First-principles data

When Lu2CdO4 [Fd-3m] is calculated with r²SCAN, the cell volume per atom is 14.6 Å³ per atom.
When Ba2YbTaO6 [Fm-3m] is calculated with r²SCAN, the mass per unit volume is 8.12 g cm⁻³, the E_hull (compound itself excluded from the hull) is -95 meV atom⁻¹ and the cohesive energy is 6.49 eV per atom.
We ran r²SCAN on hexagonal PtAcGe [#194] and found that its total magnetic moment per atom is 0.00 μB per atom.
When GdBiF6 [P21/m] is calculated with r²SCAN, the bulk modulus K is 120 GPa.
When tetragonal Tl6SI4 [#128] is calculated with G0W0 from r2SCAN (with r2SCAN's spin-orbit coupling added), the calculated spin-orbit-corrected G0W0 minimum direct gap is 2.36 eV and the calculated energy difference between the lowest direct and fundamental quasiparticle gaps (G₀W₀ including spin–orbit coupling) is 0.00 eV.
We ran r²SCAN on monoclinic RhCsO2 [#12] and found that its maximum atomic magnetic moment μ_max is 0.48 μ_B and its saturation magnetization is 0.12 T.
When tetragonal Na2RbCsO2 [#129] is calculated with r²SCAN, the total magnetic moment per atom is 0.00 μB per atom.
We ran r²SCAN on Cs3ScF6 [R-3c] and found that its heat of formation is -3.54 eV per atom.
When RbMn2TcN4 [I-42m] is calculated with r2SCAN+rVV10, the heat of formation is -0.26 eV per atom.
When orthorhombic PdRhEu2 [#38] is calculated with the free ion's multiplets, the theoretical free-ion effective moment per f ion at room temperature is 3.1 μ_B.
We ran PBEsol+DMFT at 600 K with a fixed double counting on tetragonal Co2SrH6 [#123] (double counting: fixed, kelvin: 600) and found that its minimum of the magnetic-ion character at the VBM and at the CBM (DMFT, 0 if gapless or if the gap is set by a wide band) is 0.0 %.
When layered LiFeO2 [R-3m] is calculated with r2SCAN with spin-orbit coupling, self-consistent, the MCA constant K from self-consistent r2SCAN calculations is -1.57 MJ/m³ and the self-consistent r2SCAN magnetic anisotropy energy per magnetic atom is -0.358 meV.
When orthorhombic Li2P2S6 [#58] is calculated with TASK, the calculated E_g is 2.61 eV.
When tetragonal MoVCrO6 [#102] is calculated with r2SCAN+U, the heat of formation is -2.26 eV per atom.
When Mn2FeVO6 [R3] is calculated with r2SCAN+U, the maximum atomic magnetic moment μ_max is 4.05 μ_B, the saturation magnetization is 0.55 T and the energy change from FM to the most stable non-FM ordering is -93 meV per magnetic atom.
When tetragonal Cr2CaP2 [#139] is calculated with r²SCAN, the cell volume per atom is 17.3 Å³ per atom.
We ran r²SCAN on monoclinic MoCaSr2O6 [#14] and found that its mass per unit volume is 4.90 g cm⁻³, its E_hull (compound itself excluded from the hull) is -31 meV atom⁻¹ and its cohesive energy is 5.77 eV per atom.
When rhombohedral LuLiO2 [#166] is calculated with r²SCAN, the mass per unit volume is 7.66 g cm⁻³ and the E_hull (compound itself excluded from the hull) is 76 meV atom⁻¹.
When orthorhombic Cu2Y2O5 [#33] is calculated with r²SCAN, the maximum atomic magnetic moment μ_max is 0.64 μ_B, the saturation magnetization is 0.00 T and the energy change from FM to the most stable non-FM ordering is -1 meV per magnetic atom.
We ran r2SCAN+rVV10 on orthorhombic Bi3Ir2RhTi3 [#44] and found that its total magnetic moment per atom is 0.00 μB per atom.
When orthorhombic chromium(II) chloride [#71] (double counting: following, kelvin: 600) is calculated with PBEsol+DMFT at 600 K, the minimum of the magnetic-ion character at the VBM and at the CBM (DMFT, 0 if gapless or if the gap is set by a wide band) is 74 % and the DMFT lasting moment m averaged over the Cr sites is 4.0 μ_B.
When Zn2Mn3Si5N10 [Cm] is calculated with r²SCAN, the cell volume per atom is 10.5 Å³ per atom.
When rhombohedral FeMnLa2O6 [#148] is calculated with GGA-PBE, the maximum atomic magnetic moment μ_max is 3.27 μ_B, the saturation magnetization is 0.69 T, the absolute spin polarisation at the Fermi level is 100 % and the energy change from FM to the most stable non-FM ordering is 60 meV per magnetic atom.
We ran r²SCAN on LiBaH3 [Pm-3m] and found that its heat of formation is -0.63 eV per atom.